Computed values

When SnCdSeTe (P63mc) is calculated with DFT (LDA), the formation enthalpy is -0.20 eV/atom.
When HfTi2Fe2OsAl6 (Cm) is calculated with DFT-PBEsol, the formation enthalpy is -0.40 eV/atom.
We ran DFT-HSE06 on MgY3O (Pm-3m) (remark: doubtful: it includes the strain energy of another functional's geometry) and found that its formation enthalpy is -1.27 eV/atom.
When BeMg4Se5 (I-4) is calculated with DFT-PBEsol, the formation enthalpy is -1.11 eV/atom.
When HgZn7S6Te2 (P3m1) is calculated with r2SCAN+SOC (remark: doubtful: it includes the strain energy of another functional's geometry), the formation enthalpy is -0.73 eV/atom.
We ran PET-OMAD-S (machine-learned potential) on chalcopyrite silver indium disulfide (I-42d) and found that its formation enthalpy is -0.43 eV/atom.
We ran SevenNet-l3i5 (machine-learned potential) on MgRuGa (Pmmm) and found that its formation enthalpy is -0.25 eV/atom.
We ran PET-MAD-S 1.6 (machine-learned potential) on CdZn2S3 (Cc) and found that its formation enthalpy is -0.95 eV/atom.
When KRb3Br4F4 (Amm2) is calculated with DFT (LDA) (remark: doubtful: it includes the strain energy of another functional's geometry), the formation enthalpy is -2.07 eV/atom.
We ran AM05 on SnSi4C5 (R3m) (remark: doubtful: it includes the strain energy of another functional's geometry) and found that its formation enthalpy is 0.06 eV/atom.
When aluminium orthovanadate (F-43m) is calculated with RPA@r2SCAN, the formation enthalpy is -2.68 eV/atom.
When Cs2SnCl4I2 (I4/mmm) is calculated with DFT-r2SCAN, the formation enthalpy is -1.60 eV/atom.